Simulation summary

otherwise H-covered Si(001)-2×1, reaction NH3(g) → NH2* + H* (dissociative adsorption) at the two atoms of one dimer (bare Si and bare Si), 2.36 nm² cell by rev-vdW-DF2//r2SCAN+rVV10 (remark: not checked against measurements) → binding energy before reaction (negative if bound) -1.28 eV, energy of reaction, from isolated reactants to product -2.20 eV